Simulation summary

Calculations on a (100) slab of beta-SnB4O7 (outermost layer SnO, subsurface B, from the bulk band edges) with HSE yield an E_vac − E_VBM of 5.6 eV.

Calculations on O vacancy diffusion in corundum-type Mg4Ta2O9 (ion charge: -2, path: the easiest) with r2SCAN on a learned potential's paths yield an activation barrier for hopping of 1.28 eV.